Computed values

ABC-type thermal ALD of Ru on Ru(0001) (A = Ru(1,3-butadiene)(PhEt), B = HI, C = H₂), doses: 10 Pa for 2 s then 100 Pa for 10 s then 100 Pa for 10 s, with 5 s purges, PhEt: ethylbenzene by a mean-field microkinetic model on RPBE//rev-vdW-DF2 (worse than guessing on published processes) (remark: this model missed its lab check; the precursor already loosens a ligand as it lands; the model has no sink for the precursor's carbon, so any that stays limits growth; self-limited growth, with solid C favoured) -> net GPC (Ru, 300 °C) 0.30 atoms/nm², net GPC (Ru, 400 °C) 0.30 atoms/nm²